orthorhombic C8H6Br2CdN4 (Cmcm, No. 63), (001) slab, terminated by Br over CdC8N4H6 by r2SCAN+rVV10 → surface energy 0.23 J/m2
monoclinic Zn3Mo2O9 (P21/m, No. 11), (001) slab, terminated by O over O and Mo by r²SCAN → surface energy 0.51 J/m2
orthorhombic BaSrTa2O7 (Immm, No. 71), (001) slab, terminated by Ba over 2 O by r²SCAN → surface energy 0.68 J/m2
monoclinic ThTe2I2 (C2/m, No. 12), (001) slab, terminated by Te over 2 I by r2SCAN+rVV10 → surface energy 0.12 J/m2
rhombohedral Hf4TaC5 (R-3m, No. 166), (10-110) slab, terminated by Hf4TaC5 over Hf4TaC5 by r²SCAN → surface energy 1.77 J/m2
tetragonal ordered Mg0.5Hg0.25Zn0.25S (I-42m, No. 121), (102) slab, terminated by Mg2HgZnS4 over Mg2HgZnS4 by r²SCAN → surface energy 0.53 J/m2
triclinic MnMo2F12 (P-1, No. 2), (011) slab, terminated by F over F and F by r2SCAN+U+rVV10 → surface energy 0.31 J/m2
cubic bismuth iridate (Bi2Ir2O7) (Fd-3m, No. 227), (110) slab, terminated by half a plane of BiIr over 2 O by r²SCAN → surface energy 1.26 J/m2
monoclinic Nb2Se (C2/m, No. 12), (20-1) slab, terminated by Se over Nb and Nb by r²SCAN → surface energy 1.30 J/m2
trigonal BaPdWO6 (P312, No. 149), (11-22) slab, terminated by half a plane of O over O, half a plane of O and BaPdW by r²SCAN → surface energy 0.84 J/m2
Sr2MnGe2O7 melilite, (110) slab, terminated by half a plane of Mn over 2 O by r2SCAN+U → surface energy 1.06 J/m2
tetragonal ordered Ta0.5Nb0.5SiAs (P4mm, No. 99), (100) slab, terminated by half a plane of TaSiAs over NbSiAs by r²SCAN → surface energy 2.07 J/m2